DFT results

r²SCAN+rVV10 run on the 180° domain wall on (31-40) in wurtzite CuI, an IDB* with a kink every 3½ cells, whose step moves those kinks (remark: not checked against measurements) finished: change in polarization across the domain wall = 53.3 μC/cm2
PBEsol run on the 180° domain wall on (010) in polar orthorhombic (Pca21) HfO2, with the tetragonal pattern reversed and the polar layers in register, which is locally Pbca, at -3% biaxial strain across the polar axis (remark: not checked against measurements) finished: wall polarization change ΔP, with oxygen crossing the cation layer = 132.5 μC/cm2